Computed values

α-germanium(II) selenide, As_Se center by r2SCAN+rVV10 with HSE06 band edges => number of unpaired electrons per defect of charge 0 1, number of unpaired electrons per defect of charge -1 0.00
RbLaW2O8 (rubidium lanthanum tungstate) [C2/m, monoclinic], La_Rb center by r2SCAN with HSE06 band edges (remark: further charges may be stable) => number of unpaired electrons per defect of charge +2 0.00, number of unpaired electrons per defect of charge +1 1, number of unpaired electrons per defect of charge -1 1
Ba3SrSb2O9 [P-1], Ba vacancy, site 2i at 0.36 0.68 0.6 by r2SCAN with HSE06 band edges => number of unpaired electrons per defect of charge +1 1, number of unpaired electrons per defect of charge 0 0.00, number of unpaired electrons per defect of charge -1 1, number of unpaired electrons per defect of charge -2 0.00
sulvanite-type copper tantalum telluride, Ta_Cu center by r2SCAN+rVV10 with HSE06 band edges => number of unpaired electrons per defect of charge +2 0.00, number of unpaired electrons per defect of charge +1 1, number of unpaired electrons per defect of charge -1 1
luzonite-type In0.25Ga0.75As, As_In center by r2SCAN+rVV10 with HSE06 band edges => number of unpaired electrons per defect of charge +2 0.00, number of unpaired electrons per defect of charge +1 1, number of unpaired electrons per defect of charge 0 0.00
Ba3Ca2Si2N6 [C2/c], Ca vacancy by r2SCAN with HSE06 band edges => number of unpaired electrons per defect of charge -1 1, number of unpaired electrons per defect of charge -2 0.00
cubic La2O3 [Ia-3], Cl on O's site by r2SCAN with HSE06 band edges (remark: further charges may be stable) => number of unpaired electrons per defect of charge +1 0.00, number of unpaired electrons per defect of charge 0 1
Sr2RhSbO6 [P21/c, monoclinic], N_O center, site multiplicity 4, Wyckoff letter e, coordinates 0.32 0.01 0.26 by r2SCAN with HSE06 band edges (remark: further charges may be stable) => number of unpaired electrons per defect of charge 0 1, number of unpaired electrons per defect of charge -1 0.00
2H-molybdenum(IV) sulfide [P63/mmc, hexagonal], B_Mo center by r2SCAN+rVV10 with HSE06 band edges (remark: further charges may be stable) => number of unpaired electrons per defect of charge 0 1
BaMgBiF [P4/nmm, tetragonal], V_Bi center by r2SCAN+rVV10 with HSE06 band edges => number of unpaired electrons per defect of charge +2 1, number of unpaired electrons per defect of charge +1 0.00, number of unpaired electrons per defect of charge 0 1
ScVO4 [Cmcm], Si on V's site by r2SCAN with HSE06 band edges (remark: further charges may be stable) => number of unpaired electrons per defect of charge 0 1, number of unpaired electrons per defect of charge -1 0.00
cubic zinc(II) sulfide, S_i center by r2SCAN with HSE06 band edges => number of unpaired electrons per defect of charge +1 1, number of unpaired electrons per defect of charge 0 0.00, number of unpaired electrons per defect of charge -2 0.00
Ca2Zr3O8 [C2/m], O vacancy, site 4i at 0.4 0 0.57 by r2SCAN with HSE06 band edges (remark: further charges may be stable) => number of unpaired electrons per defect of charge +2 0.00, number of unpaired electrons per defect of charge +1 1, number of unpaired electrons per defect of charge 0 0.00
BaGe2As2 [P42mc, tetragonal], Si_As center by r2SCAN+rVV10 with HSE06 band edges => number of unpaired electrons per defect of charge 0 1, number of unpaired electrons per defect of charge -1 0.00
MgGa2GeN4 [I-42m, tetragonal], Mg_Ga center by r2SCAN with HSE06 band edges (remark: further charges may be stable) => number of unpaired electrons per defect of charge 0 1, number of unpaired electrons per defect of charge -1 0.00
Cs2Te3 [Cmc21, orthorhombic], N_Te center, site 4a: 0 0.28 0.65 by r2SCAN+rVV10 with HSE06 band edges => number of unpaired electrons per defect of charge +3 0.00, number of unpaired electrons per defect of charge +2 1, number of unpaired electrons per defect of charge +1 0.00, number of unpaired electrons per defect of charge 0 1
Mg3SeS2 [Immm, orthorhombic], Al_Mg center, 4i position, fractional coordinates 0, 0, 0.33 by r2SCAN with HSE06 band edges (remark: further charges may be stable) => number of unpaired electrons per defect of charge +1 0.00, number of unpaired electrons per defect of charge 0 1
Lu4Zr3O12 [P1, triclinic], Nb_Zr center, site 1a: 0.39 0.69 0.86 by r2SCAN with HSE06 band edges => number of unpaired electrons per defect of charge +1 0.00, number of unpaired electrons per defect of charge 0 1, number of unpaired electrons per defect of charge -1 2, number of unpaired electrons per defect of charge -2 1
Ca2Ge3O8 [C2/m, monoclinic], Co_Ge center, site 2a: 0 0 0 by r2SCAN with HSE06 band edges => number of unpaired electrons per defect of charge +1 2, number of unpaired electrons per defect of charge 0 1, number of unpaired electrons per defect of charge -1 0.00, number of unpaired electrons per defect of charge -2 3
La3AgSiSe7 [P63, hexagonal], V_Ag center by r2SCAN with HSE06 band edges => number of unpaired electrons per defect of charge 0 1, number of unpaired electrons per defect of charge -1 0.00
Ga4SiO8 [C2/m, monoclinic], V_Ga center, 4i position, fractional coordinates 0.46, 0, 0.28 by r2SCAN with HSE06 band edges => number of unpaired electrons per defect of charge -2 1, number of unpaired electrons per defect of charge -3 0.00
SiSeS [P21/c, monoclinic], P_Si center by r2SCAN+rVV10 with HSE06 band edges => number of unpaired electrons per defect of charge +1 0.00, number of unpaired electrons per defect of charge 0 1, number of unpaired electrons per defect of charge -1 0.00
Mg3MoN4 [Pmn21, orthorhombic], O_N center, 4b (0.23, 0.68, 0.6) by r2SCAN with HSE06 band edges (remark: further charges may be stable) => number of unpaired electrons per defect of charge +1 0.00, number of unpaired electrons per defect of charge 0 1
ordered Sc0.25Ga0.75N [Cm, monoclinic], Mg_Sc center by r2SCAN with HSE06 band edges (remark: further charges may be stable) => number of unpaired electrons per defect of charge 0 1, number of unpaired electrons per defect of charge -1 0.00